DFT results

r2SCAN+rVV10 with HSE06 band edges predicts that a Ba4Sb2O (001)/GaF3 (10-14) heterostructure has a VBO (Ba4Sb2O − GaF3) of 8.15 eV and a CBO (Ba4Sb2O − GaF3) of 1.34 eV.